First-principles data

amorphous In-Zn mixed oxide with a molar In-to-Zn ratio of 1:5, Zn atom (bonded to 4 O; 2.97 Å from the defect) at interstitial H (charge -1; as H on metal; nearest metals Zn at 1.7 Å, In at 1.9 Å, Zn at 2.7 Å, Zn at 2.8 Å and Zn at 3.0 Å) | r²SCAN (remark: not checked against measurements; a learned potential made the glass; usually not the lowest form at this charge; includes a lasting rearrangement of the glass; without the cell's charged background, about 0.2 eV higher per unit of positive charge; with the core hole its sign may differ) | Zn 1s XPS binding energy shift (initial-state approximation) referenced to the mean of all Zn sites in the defect-free film: -0.21 eV | initial-state ΔBE(Zn 1s) vs. the same atom without the defect: -0.05 eV
elementary step N2H4(ad) → NH2NH(ad) + H(ad) on acac-modified Rh(211) (ligand density 1.7 nm⁻²), 1.78 nm² cell, acac: acetylacetonate | rev-vdW-DF2 (remark: this method missed its lab check on clean surfaces' barriers; any barrier to entering the layer is left out) | transition-state energy relative to the gas-phase reactant: -0.97 eV
Ta4N5 (I4/m), interstitial Rh | optB86b-vdW on r2SCAN geometries (remark: not checked against measurements) | E_sol(Rh) vs. bulk Rh: 2.90 eV
Zr(MeCp)2 adsorbed on Al-terminated D023-ZrAl3(110) | r2SCAN+rVV10//rev-vdW-DF2 (remark: the same calculation in rev-vdW-DF2 missed its lab check) | formation energy with Zr(s), CH4(g) and H2(g) as reference states: 10.95 eV
Hf(NMe2)4 adsorbed on GaN(10-10), with one F on each top Ga and one H on each top N, coverage 1.01 per nm², reacted: HfC8H25N4 (with H from the surface, on F) | HSE06-D3//r2SCAN+rVV10 (remark: not checked against measurements; other products may be lower) | reactive adsorption energy relative to the gas-phase molecule (negative = exothermic): -2.36 eV
layered hexagonal (held flat) Zn0.67Mg0.33O with S on 8.33% of the anion sites, stress-free, one quasi-random Zn32Mg16O44S4 cell | HSE06 on r2SCAN+rVV10 geometries (remark: not checked against measurements) | energy relative to the wurtzite phase: 116.0 meV per formula unit
niobium diboride (No. 191), vacancy-assisted Mo migration, on the Nb sublattice, in a pair with one Nb vacancy | r²SCAN (remark: this method missed its lab check; the ideal crystal is unstable in this method) | diffusion activation energy at constant vacancy concentration: 5.50 eV
iridium(IV) oxide (No. 136), Fe_{O} | r²SCAN | Bader charge on Fe: 1.02 e | local magnetic moment on Fe: 3.08 Bohr magnetons | relaxation volume ΔV_rel: 7.3 Å3 | shortest Fe-O interatomic distance: 2.03 Å | shortest Fe-Ir interatomic distance: 2.28 Å